First-principles data

| crystal | symmetry | case | method | remark | result |
|---|---|---|---|---|---|
| RuSe2 | No. 12 | freestanding sheet, 1-layer | LDA | - | ionization potential 5.00 eV |
| In3TiZr4(100) | No. 139 | 10.8 Å thin film | LDA | - | density of states within about 0.2 eV of the Fermi level 1.067 states/eV per atom |
| Al3Ag2 | No. 12 | - | EAM (force field) | doubtful: it relaxed to a cell whose proportions differ from the given one's by over 8% | volume 16.7 Å³ per atom |
| TaLaBa2O6 | No. 148 | point defect Li_{Ta}, substituted fraction x = 1/4 | PBEsol | - | net spin moment of the cell 4 μB; largest spin moment on one atom 0.462 μB |